We ran RPBE at r²SCAN's lattice on the C-Mg pair (CO–MgHf) in o-HfO2 (space group Pca21, No. 29) (net charge +1, oxygen site of coordination number 3, defect symmetry C1) and found that its ⟨d(C–O)⟩ over 2 O neighbors of the defect C is 1.411 Å.